DFT results

r²SCAN run on AgSbSe2 (R-3m, #166) finished: volume = 23.8 A^3/atom
vdW-DF-cx run on SnGeTe4, two-dimensional (2D) nanosheet (remark: doubtful) finished: DOS within ~0.2 eV of EF = 0.611 states/eV per atom
PBEsol run on Al3Ga2P2As3 (Cm, #8) (remark: doubtful) finished: average electron effective mass = 0.33 m0
GW (G0W0 from PBEsol) run on fluorite-type SiO2 finished: calculated band gap Eg = 3.59 eV; vs lab value: SiO2 (phase not stated): band gap = 9.0 eV (indirect)
MS-B86bl run on InCrO2 (C2/m, #12) (remark: doubtful: it includes the strain energy of another functional's geometry) finished: formation energy per atom = -1.55 eV per atom
MACE-MPA-0 (machine-learned potential) run on Ir2PtNi (I-4m2, #119) finished: volume = 13.9 A^3/atom
HSE06 run on LiYRhSb (F-43m, #216) finished: average electron effective mass = 0.33 m0
r²SCAN run on Ag2HfSe3 (C2/m, #12), 2 GPa finished: lattice parameter a = 19.82 Å, b lattice parameter = 3.886 Å, lattice constant c = 7.080 Å, mass per unit volume = 7.694 g cm⁻³, average nearest-neighbor distance = 2.578 Å, shortest Hf–neighbor distance in the first coordination shell = 2.534 Å
r²SCAN+D3(BJ) run on C10H6Tl2F4N4 (C2/m, #12), 2 GPa (remark: doubtful) finished: reciprocal of the direction-averaged inverse hole effective mass = 2.214 m0
PBEsol run on BaBiCuTe3 (Cmcm) (remark: doubtful) finished: reciprocal of the direction-averaged inverse hole effective mass = 0.612 m0
vdW-DF2 run on Ba2Sr4N3H3 (C2/m) (remark: doubtful) finished: reciprocal of the direction-averaged inverse hole effective mass = 3.556 m0
DD-r²SCANH run on K2CP2 (I4/mmm, #139) finished: calculated band gap Eg = 3.22 eV